We ran DFT-PBE on rhombohedral Th3Pd3Au (space group R-3) and found that its degree of current spin polarization (negative when minority-spin dominated) is 0.0 %. When tetragonal TaWTe (space group P4/nmm) is calculated with r2SCAN+rVV10, the degree of current spin polarization (negative when minority-spin dominated) is 0.0 %, the r.m.s. velocity on the Fermi surface is 5.08 10⁵ m/s, the lowest intraband plasma frequency over all polarization directions is 1.38 eV, the product of bulk resistivity and electron mean free path is 18.1 10⁻¹⁶ Ω m², the (ρλ)_min (best transport axis) is 12.8 10⁻¹⁶ Ω m² and the highest ρλ among the transport axes is 103.6 10⁻¹⁶ Ω m². We ran DFT-r2SCAN on orthorhombic La2Zn5Pb (space group Cmcm) and found that its degree of current spin polarization (negative when minority-spin dominated) is 0.0 %, its lowest intraband plasma frequency over all polarization directions is 1.85 eV, its ω_p (maximum over directions) is 3.65 eV, its product of bulk resistivity and electron mean free path is 27.4 10⁻¹⁶ Ω m², its (ρλ)_min (best transport axis) is 16.4 10⁻¹⁶ Ω m² and its highest ρλ among the transport axes is 53.2 10⁻¹⁶ Ω m². When Sr3Pt2Bi2I (space group P63/mmc) is calculated with r2SCAN+rVV10, the degree of current spin polarization (negative when minority-spin dominated) is 0.0 %, the r.m.s. velocity on the Fermi surface is 4.64 10⁵ m/s, the lowest intraband plasma frequency over all polarization directions is 0.41 eV, the product of bulk resistivity and electron mean free path is 39.1 10⁻¹⁶ Ω m², the (ρλ)_min (best transport axis) is 26.9 10⁻¹⁶ Ω m² and the highest ρλ among the transport axes is 428.3 10⁻¹⁶ Ω m².